bixbyite indium oxide, zinc–hydrogen defect pair ($\mathrm{Zn_{In}}$–$\mathrm{H_{i}}$), charge +1, spin 1/2, on the In site with 6 O at a mean 2.19 Å, about C1 symmetry, nucleus: In with 6 O at 2.12 to 2.27 Å, 2.27 Å from the atom with the most spin; PBEsol on HSE06 geometries (remark: the isotropic part lacks core polarization); indium-115 isotropic HFC constant -51.0 MHz; axial component of the ¹¹⁵In hyperfine tensor, (A∥ − a$_{iso}$)/2 -1.69 MHz
InGaZnO4 (space group P2/m), Li on Zn's site next to N on O's site, Ga and Zn ordered in rows, charge -1, spin 1/2, on the O site with 2 Ga and 2 Zn at a mean 2.03 Å, about Cs symmetry, nucleus: In with 6 O at 2.15 to 2.22 Å, 3.14 Å from the atom with the most spin; DD-PBE0 on HSE06 geometries (remark: the isotropic part lacks core polarization); indium-115 isotropic HFC constant -34.6 MHz; axial component of the ¹¹⁵In hyperfine tensor, (A∥ − a$_{iso}$)/2 -0.30 MHz